{"compound": "regular Al-O bond near the interface of Al₂SiO₅-covered GaN(0001)", "system": "1.4 Å into the amorphous Al2SiO5 from interface 1, the Ga face, (0001), of GaN against Al2SiO5, total charge 0, reaction: Al-O + H2 → Al-H + H-O", "method": "HSE06 + transition-state theory with a kT/h prefactor", "remark": "one path at one site in one model; the bonds that change differ from those named; not checked against measurements", "log10(k_forward [s⁻¹]), ZPE included, at 125 °C": -18.9, "log10(k_forward [s⁻¹]), ZPE included, at 400 °C": -5.7, "log10 k_−1 (k_−1 in s⁻¹, reverse step, ZPE-corrected) at 125 °C": 7.0, "log10 k_−1 (k_−1 in s⁻¹, reverse step, ZPE-corrected) at 400 °C": 9.7}
{"compound": "oxygen vacancy near the HfO₂/Si(001) interface", "system": "1.1 Å into the amorphous HfO2 from interface 1, the upper (001) face of Si against HfO2, total charge 0, reaction: the O vacancy + H2 → 2 H on its cations", "method": "r²SCAN+rVV10 + transition-state theory with a kT/h prefactor", "remark": "one path at one site in one model; the bonds that change differ from those named; more than one step, with one saddle converged; the reactants have a lower arrangement; not checked against measurements", "log10(k_forward [s⁻¹]), ZPE included, at 125 °C": 6.6, "log10(k_forward [s⁻¹]), ZPE included, at 400 °C": 9.4}
{"compound": "a regular As-As bond near the interface of Al2O3 on As-terminated GaAs(001)", "system": "1.0 Å into the GaAs from interface 1, the upper As-terminated (001) face of GaAs against Al2O3, total charge 0, reaction: among the atoms of As-As + HF, a step that breaks As-H and forms As-H", "method": "RPBE + transition-state theory with a kT/h prefactor", "remark": "one path at one site in one model; a more direct path may be much lower; not checked against measurements", "log10(k_forward [s⁻¹]), ZPE included, at 125 °C": -5.5, "log10(k_forward [s⁻¹]), ZPE included, at 400 °C": 2.3, "log10 k_−1 (k_−1 in s⁻¹, reverse step, ZPE-corrected) at 125 °C": 0.6, "log10 k_−1 (k_−1 in s⁻¹, reverse step, ZPE-corrected) at 400 °C": 5.9}
{"compound": "O vacancy close to the interface of a HfO₂/SiO₂ gate stack on Si₀.₇₅Ge₀.₂₅(001) biaxially strained to match Si", "system": "2.6 Å into the amorphous SiO2 from interface 1, the upper (001) face of Si0.75Ge0.25 against SiO2, total charge 0, reaction: among the atoms of Si-Si + H2O, a step that breaks Si-H and O-H and forms Si-H and O-H", "method": "r²SCAN + transition-state theory with a kT/h prefactor", "remark": "one path at one site in one model; a more direct path may be much lower; not checked against measurements", "log10(k_forward [s⁻¹]), ZPE included, at 125 °C": -25.6, "log10(k_forward [s⁻¹]), ZPE included, at 400 °C": -9.7, "log10 k_−1 (k_−1 in s⁻¹, reverse step, ZPE-corrected) at 125 °C": -25.8, "log10 k_−1 (k_−1 in s⁻¹, reverse step, ZPE-corrected) at 400 °C": -9.7}